- glassy SiO_x at x = 1.75 (Si40O70 structural model), reaction Si-O + HBr → Si-Br + H-O of one molecule with one Si-O bond, one bond chosen for product stability, 1.64 Å long, coordination 4 O at the attacked Si and 2 Si at the leaving O, angle at that O 128°: r2SCAN on r2SCAN+rVV10 geometries (remark: barely checked against measurements; the glass is a bond-switching model; other bonds change too; probably about 0.2 eV too low, to judge by coupled cluster on molecules; a higher saddle may lie on the way) barrier height ΔE‡ relative to the infinitely separated molecule and glass 2.86 eV, E_TS − E(lowest state of the molecule beside the bond) 2.66 eV
- borosilicate glass with a 4:15 molar ratio of boron to silicon (model composition Si30B8O72), reaction Si-O + H2 → Si-H + H-O of one molecule with one Si-O bond, one site selected for low TS energy, d(Si–O) = 1.62 Å, ∠Si–O–B = 136°, attacked Si with 4 O neighbors, leaving O with 1 B and 1 Si: rev-vdW-DF2 on r2SCAN+rVV10 geometries (remark: barely checked against measurements; the glass is a bond-switching model; probably about 0.2 eV too low, to judge by coupled cluster on molecules) barrier height ΔE‡ relative to the infinitely separated molecule and glass 2.19 eV, E_TS − E(lowest state of the molecule beside the bond) 2.32 eV
- a-SiO2 (normal density, bond-switching model), reaction Si-O + HBr → Si-Br + H-O of one molecule with one Si-O bond, at a typical Si–O–Si linkage of 155°, breaking bond 1.6 Å, target Si bonded to 4 O, leaving O to 2 Si: r2SCAN+rVV10 (remark: barely checked against measurements; the glass is a bond-switching model; probably about 0.2 eV too low, to judge by coupled cluster on molecules; the attacked bond doesn't fully break) barrier height ΔE‡ relative to the infinitely separated molecule and glass 1.85 eV, E_TS − E(lowest state of the molecule beside the bond) 1.42 eV
- non-crystalline Si4O5N2, reaction Si-N + HCl → Si-Cl + H-N of one molecule with one Si-N bond, one site picked for a low product, d(Si–N) = 1.84 Å, CN(attacked Si) = 3 O + 1 N, CN(leaving N) = 3 Si, ∠Si–N–Si = 110° and 142° to this bond: r2SCAN+rVV10 (remark: barely checked against measurements; a learned potential made the glass; probably about 0.2 eV too low, to judge by coupled cluster on molecules) barrier height ΔE‡ relative to the infinitely separated molecule and glass 1.68 eV, E_TS − E(lowest state of the molecule beside the bond) 0.09 eV
- non-crystalline GeSe2, reaction Se-Se + H2S → Se-SH + H-Se of one molecule with one Se-Se bond, lowest among the bonds of this kind examined: PBE0-D3(BJ) on r2SCAN+rVV10 geometries (remark: barely checked against measurements; a learned potential made the glass; probably about 0.2 eV too low, to judge by coupled cluster on molecules; a higher saddle may lie on the way) barrier height ΔE‡ relative to the infinitely separated molecule and glass 0.73 eV
- SiO2 (amorphous, Si:OH = 6:1, model formula Si36O75H6), reaction Si-O + H2S → Si-SH + H-O of one molecule with one Si-O bond, one bond chosen for product stability, 1.61 Å long, coordination 4 O at the attacked Si and 2 Si at the leaving O, angle at that O 141°: r2SCAN on r2SCAN+rVV10 geometries (remark: barely checked against measurements; the glass is a bond-switching model; probably about 0.2 eV too low, to judge by coupled cluster on molecules) barrier height ΔE‡ relative to the infinitely separated molecule and glass 1.89 eV, E_TS − E(lowest state of the molecule beside the bond) 1.87 eV
- amorphous Al3O3N, reaction Al-O + HCl → Al-Cl + H-O of one molecule with one Al-O bond, at one 1.76 Å bond picked as typical, with the attacked Al bonded to 2 O and 2 N, and the leaving O to 3 Al at angles of 93° and 137° to the bond: r2SCAN on r2SCAN+rVV10 geometries (remark: barely checked against measurements; a learned potential made the glass; other bonds change too; probably about 0.2 eV too low, to judge by coupled cluster on molecules; the search is unsure in glasses with a metal; the attacked bond doesn't fully break) barrier height ΔE‡ relative to the infinitely separated molecule and glass 4.01 eV, E_TS − E(lowest state of the molecule beside the bond) 0.09 eV
- fluorinated silica glass (SiOF) at 7 at.% F (simulated as Si36F8O68), reaction Si-O + H2S → Si-SH + H-O of one molecule with one Si-O bond, at one Si–O bond (1.62 Å) chosen for its low-lying transition state, where the attacked Si has 1 F and 3 O neighbors and the leaving O has 2 Si neighbors and a bond angle of 122°: rev-vdW-DF2 on r2SCAN+rVV10 geometries (remark: barely checked against measurements; the glass is a bond-switching model; probably about 0.2 eV too low, to judge by coupled cluster on molecules) barrier height ΔE‡ relative to the infinitely separated molecule and glass 1.29 eV, E_TS − E(lowest state of the molecule beside the bond) 1.25 eV